Calculated properties

At the r²SCAN+rVV10 level, HfO2:Ce (Pca2₁, Ce on 25% of cation sites) (stress-free, one quasi-random Hf24Ce8O64 cell, lowest unconstrained path found for polarization reversal in 32 formula units) shows a volume per cation site (at the transition state) of 35.03 Å³ and a calculated band gap (at the transition state) of 2.3 eV. At the PBEsol on r²SCAN geometries level, La on Hf's site (3.0 Å into the monoclinic HfO2(010) from the electrode's outer plane; nearest its centre are La at 0.0 Å, O at 2.3 Å and O at 2.3 Å) in a stack of m-phase HfO2(010) film between TiN(001) contacts with 7.5 added oxygen atoms per square nanometer (remark: atoms' shifts narrowly missed their lab check; one small model of the interface; includes a wider rearrangement of the stack) shows an initial-state O 1s binding-energy shift caused by the defect (one atom 2.3 Å from the defect's centre, the lower in value of 2 sorts there) of -0.74 eV, an initial-state O 1s binding-energy shift caused by the defect (one atom 2.3 Å from the defect's centre, the higher in value of 2 sorts there) of -0.08 eV, an initial-state O 1s binding-energy shift caused by the defect (one atom 2.4 Å from the defect's centre, the lower in value of 2 sorts there) of -0.33 eV, an initial-state O 1s binding-energy shift caused by the defect (one atom 2.4 Å from the defect's centre, the higher in value of 2 sorts there) of 0.36 eV, an initial-state O 1s binding-energy shift caused by the defect (one atom 2.5 Å from the defect's centre) of 0.14 eV and an initial-state O 1s binding-energy shift caused by the defect (one atom 2.6 Å from the defect's centre, the lower in value of 2 sorts there) of -0.24 eV. According to transition-state theory on rev-vdW-DF2//r²SCAN+rVV10 (no better than guessing on published processes), the initial uptake of bis(tert-butylimido)bis(dimethylamido)molybdenum after the inhibitor 3-hexyne (100 Pa; a layer with a one-molecule gap in each cell wherever it stays) on adsorbate-free TiN(100) paired with non-crystalline SiO2 bearing 4.1 OH per square nanometre (precursor at 10 Pa) (remark: this method missed its lab check on sticking probabilities; first steps on ideal surfaces, not a film's selectivity; one patch of a glass that a learned potential made; the limits are for a further step that takes 1 s or no time; the slab has a lower form; this approach missed its lab check on selectivity; uptake on SiO2 may be too high; uptake on TiN(100) is rough) has a lower limit of log10 of the uptake rate on TiN(100) over that on SiO2 (350 °C) of -23.1 and a upper limit of log10 of the uptake rate on TiN(100) over that on SiO2 (350 °C) of -17.4. At the r²SCAN+rVV10 with PBEsol's Born charges and ε∞ level, rutile-type TiO2 with 1 Sn substituted for Ti per 8 formula units ((101) film clamped to the lattice of MoO2, space group P1, the ideal rutile cell's axes, single domain at 0 K and fixed strain) (remark: this method missed its lab check; for one orientation of the dopants; the cell is polar, so this may be a frozen ferroelectric's response; undoped rutile TiO2 comes out much too soft) shows a permittivity between fields of ±1 MV/cm (normal to the film) of 120, a polarization induced by 1 MV/cm (normal to the film, in the stiffer sense) of 10.26 μC/cm² and an energy density stored at 1 MV/cm (normal to the film, in the stiffer sense) of 5.06 J/cm³. According to harmonic transition-state theory on rev-vdW-DF2, the reaction CO* → C* + O* on Ru/Si-terminated CsCl-type RuSi(110) (remark: this method missed its lab check on barriers; a much lower path may exist) has a log10 of the forward rate constant in s⁻¹ (200 °C) of -17.4, a log10 of the forward rate constant in s⁻¹ (300 °C) of -12.3, a log10 of the forward rate constant in s⁻¹ (400 °C) of -8.6, a log10 of the backward rate constant in s⁻¹ (300 °C, per site at unit coverages) of -2.7 and a log10 of the reaction probability per collision from the gas (300 °C) of -13.1. According to r2SCAN, layered hexagonal (held flat) AlN with Ge on 6.25% of the cation sites and compensating vacancies on 2.08% of the cation sites (stress-free, one quasi-random Al44Ge3N48 cell) (remark: not checked against measurements) has an energy relative to the wurtzite phase of 233.4 meV per formula unit. At the a collision-limit estimate on CCSD(T)//PBE0-D3(BJ) level, the gas-phase reaction SiF3(NEt2) → SiF2(NEt2) + F (remark: not checked against measurements) shows a log10 of an upper bound on the high-pressure rate constant in s⁻¹ (200 °C) of -57.8, a log10 of an upper bound on the high-pressure rate constant in s⁻¹ (300 °C) of -44.7 and a log10 of an upper bound on the high-pressure rate constant in s⁻¹ (400 °C) of -35.4. According to r2SCAN, an O interstitial defect (O(i)) in Nb (Im-3m) (most stable site, O next to 6 Nb) has a Bader charge of O of -1.38 e and a Bader volume of O of 8.9 Å³. At the ωB97M-V//ωB97X-D3(BJ) level, gaseous Ti(OtBu) (name: (tert-butoxo)titanium) (remark: not checked against measurements) shows an anion vertical detachment energy of 0.86 eV. According to r2SCAN, the Σ11(77-1)/(-5-57)[1-10] asymmetric tilt GB in fcc Rh (remark: not checked against measurements; the work of separation may be too high; may not be converged) has a work of separation of 3.82 J/m². According to RPBE//PBE0-D3(BJ), the gas-phase reaction AlH2(CH3) → AlH(CH2) + H2 (remark: the same calculation in ωB97M-V missed its lab check on main-group barriers) has an activation enthalpy at 298 K (one step) of 261.0 kJ/mol. At the HISS + transition-state theory with r²SCAN prefactors level, hydrogen interstitial (H_i) in a-In-Ga-Zn-O with In:Ga:Zn = 2:1:1 (171-atom sample no. 8) (remark: a learned potential made the glass; the activation energy is too high, to judge by measurements) shows a log10 of the defect's diffusivity in cm²/s (charge +1, at 100 °C) of -24.0, a log10 of the defect's diffusivity in cm²/s (charge +1, at 200 °C) of -19.3, a log10 of the defect's diffusivity in cm²/s (charge +1, at 300 °C) of -16.4 and a log10 of the defect's diffusivity in cm²/s (charge +1, at 400 °C) of -14.3. According to HSE06, Ge migration by the vacancy mechanism in zinc-blende GaAs (F-43m) (path: the lowest for long-range travel, on Ga's site, paired with a vacancy of Ga, charge -2) (remark: the same calculation in r2SCAN missed its lab check) has a migration volume (positive if pressure raises the barrier) of 0.8 Å³, a slope of the migration barrier with tensile biaxial strain in the (001) plane (minimum over orientations) of -53 meV/%, a slope of the migration barrier with tensile biaxial strain in the (001) plane (maximum over orientations) of 94 meV/%, a slope of the migration barrier with tensile strain under uniaxial stress along [110] (minimum over orientations) of -36 meV/% and a slope of the migration barrier with tensile strain under uniaxial stress along [110] (maximum over orientations) of 58 meV/%. According to DD-RSH-CAM, S on Sb's site in AlSb (F-43m) (remark: spin-orbit coupling matters here, and is left out; this method missed its lab check) has a transition level above valence band (+1/0) of 1.47 eV and a transition level below conduction band (+1/0) of 0.32 eV. In the lab, AlSb (zinc-blende, F-43m) shows a defect level below the conduction band of 0.1465 eV (single crystal, for S, 10 K, donor, substitutional on Sb site; optical transition plus effective-mass 2P± binding energy, infrared absorption). According to r²SCAN+rVV10//rev-vdW-DF2, the reaction (Cp)* → cyclo[CCHCHCHCH]* + H* on Ni(111) (remark: the same calculation in rev-vdW-DF2 missed its lab check) has an activation barrier from the adsorbed reactant of 1.25 eV. At the PBEsol on HSE06 geometries level, the P–H complex (P(Si)–H(i)) in quartz (SiO2) (P3_221) (charge -1, spin 1/2, about C1 symmetry, nucleus: Si with 4 O at 1.59 to 1.63 Å, 2.97 Å from the atom with the most spin) (remark: this charge is never the stable one; the isotropic part lacks core polarization) shows an isotropic ²⁹Si hyperfine coupling a of -17.1 MHz and an axial ²⁹Si hyperfine coupling b (A∥ = a + 2b) of -1.71 MHz. At the r2SCAN level, a Zn atom (bonded to 4 O; 3.57 Å from the defect) at interstitial H (charge -1; as H on metal; nearest metals Zn at 1.6 Å, Zn at 2.0 Å, Zn at 2.5 Å, Zn at 2.7 Å and Zn at 3.1 Å) in amorphous In-Ga-Zn-O (In:Ga:Zn = 1:1:4) (remark: not checked against measurements; a learned potential made the glass; usually not the lowest form at this charge; without the cell's charged background, about 0.2 eV higher per unit of positive charge; with the core hole its sign may differ) shows an initial-state Zn 1s binding-energy shift (relative to its element's mean in the defect-free film) of 0.17 eV and an initial-state Zn 1s binding-energy shift (relative to the same atom without the defect) of -0.03 eV. According to rev-vdW-DF2, Ti on W's site beside a vacancy of S in free-standing monolayer 2H-WS2 has a most stable charge with Fermi level in mid gap of -1 e. At the r²SCAN+rVV10 level, one H2 molecule in trigonally bonded (sp²) a-BN (at one cell's bottleneck, in a ring of 7 B and 7 N atoms, centred 2 Å from the nearest atom of the undisturbed glass, closest contact H to N 1.93 Å, at the transition state) (remark: the glass is a bond-switching model; for the intact gas, which may also react with the glass) shows a harmonic wavenumber of the guest with the glass held still (highest mode) of 4420 cm-1, a harmonic wavenumber of the guest with the glass held still (2nd highest mode) of 1090 cm-1, a harmonic wavenumber of the guest with the glass held still (3rd highest mode) of 760 cm-1, a harmonic wavenumber of the guest with the glass held still (4th highest mode) of 680 cm-1 and a harmonic wavenumber of the guest with the glass held still (5th highest mode) of 360 cm-1. According to r²SCAN+rVV10 on rescaled rev-vdW-DF2 geometries, the Rh_Mo defect 5.0 Å beneath the Si-terminated surface of tetragonal MoSi2(112) (remark: the same calculation in rev-vdW-DF2 missed its lab check on pure metals) has a substitution energy (Rh taken from solid Rh, Mo returned to solid Mo) of 0.61 eV. According to r²SCAN+rVV10//rev-vdW-DF2, tolbachite (CuCl2) (C2/m) (remark: open d shells are described poorly without a U; on a k-mesh that can miss the band edges) has a calculated band gap of 0.8 eV. At the LAK on r²SCAN geometries level, a Zn atom (bonded to 4 O; 3.67 Å from the defect) at an O vacancy (charge +2; the missing O was bonded to 1 Ga and 2 Zn; nearest metals Zn at 2.3 Å, Zn at 3.0 Å, Ga at 3.4 Å, Zn at 3.5 Å and Ga at 3.6 Å) in amorphous InGaZnO4 (remark: such values missed their lab check; a learned potential made the glass; includes a lasting rearrangement of the glass; the sign means little, as η is near 1) shows a quadrupole coupling C_Q of ⁶⁷Zn of 42.6 MHz. According to rev-vdW-DF2//r²SCAN+rVV10, the reaction O-H* + MoO2Cl2 → O-MoO2Cl* + HCl at a full inhibitor layer of trimethoxy(propyl)silane (bound by Si(nPr)(OMe)3 + H* → SiC5H13O2* + CH4O; 2.5 per nm²), less one molecule per cell, on non-crystalline HfO2 with 6.7 surface OH groups per square nanometer (1.19 nm² cell) (remark: not checked against measurements; one patch of a glass that a learned potential made; the separated products may be too high) has a reaction energy (from the separated reactants to the separated products) of -0.55 eV. At the rev-vdW-DF2 level, substrate-free 1L black phosphorus (phosphorene) with one adsorbed Sb atom (remark: not checked against measurements) shows a formation energy when neutral (from solid Sb) of 1.69 eV. At the B2GP-PLYP-D3(BJ)//ωB97X-D3(BJ) level, the ionizing collision of an electron with a free HCl molecule yielding Cl + H⁺ + 2e (remark: not checked against measurements) shows a thermochemical threshold energy at 0 K of 17.83 eV. According to PBEsol on rescaled r²SCAN geometries, an O interstitial defect (O(i)) in Ti2N (P4_2/mnm) (most stable site, O next to 6 Ti and 2 N, O taken from H2O with release of H2) (remark: not checked against measurements) has a solution energy (without zero-point energy) of -1.60 eV and a solution energy (with zero-point energy from r2SCAN) of -1.82 eV. According to harmonic transition-state theory on RPBE//rev-vdW-DF2, CH2ICO* + O* → CHICO* + OH* on Ru(0001) (remark: the barrier may be too low, as DFT didn't follow the whole path; a reactant or product has no intact minimum) has a log10 of the backward rate constant in s⁻¹ (300 °C, per site at unit coverages) of 2.3. At the r²SCAN+rVV10 level, ZrO2:Ti (Pca2₁, Ti on 12.5% of cation sites) ((001) film at -2% biaxial strain, one quasi-random Zr28Ti4O64 cell, single domain, axis 1 the long one and 3 along the polarization as counted from fluorite) (remark: not checked against measurements) shows an elastic constant C11 of 419 GPa, an elastic constant C22 of 382 GPa, an elastic constant C33 of 394 GPa, an elastic constant C23 of 140 GPa, an elastic constant C13 of 120 GPa and an elastic constant C12 of 179 GPa. According to PBE0-D3(BJ)//ωB97X-D3(BJ), the gas-phase dissociative electron attachment e⁻ + Pd(allyl)(OH) → Pd(OH)⁻ + allyl (remark: not checked against measurements) has a thermochemical threshold energy at 0 K of 1.44 eV. According to scalar-relativistic ωB97M-V, an isolated system of one neutral argon atom and one neutral tellurium atom (lowest electronic state found, relative to the separate atoms) (remark: not checked against measurements) has an interaction energy (2 Å apart) of 3.806 eV, an interaction energy (2.2 Å apart) of 2.045 eV, an interaction energy (2.4 Å apart) of 1.329 eV, an interaction energy (2.6 Å apart) of 0.924 eV, an interaction energy (2.8 Å apart) of 0.461 eV and an interaction energy (3 Å apart) of 0.214 eV. According to HSE06, interstitial W in 2H-MoS2 (P63/mmc) (remark: a lower state may be missing; spin-orbit coupling matters here, and is left out; less sure for a partly filled d or f shell; a charge may not be stable; this method missed its lab check) has a transition level above valence band (-1/-2) of 1.35 eV and a transition level below conduction band (-1/-2) of 0.10 eV. According to r²SCAN+rVV10, Ca-Hf co-doped wurtzite GaN with 4.17% Ca and 4.17% Hf on the cation sites (stress-free, one quasi-random Ga44Ca2Hf2N48 cell, single domain) (remark: not checked against measurements) has a piezoelectric constant e33 of 0.99 C/m², a piezoelectric constant e31 of -0.46 C/m², a piezoelectric constant e15 of -0.31 C/m² and a piezoelectric constant e31,f of a clamped film of -0.77 C/m².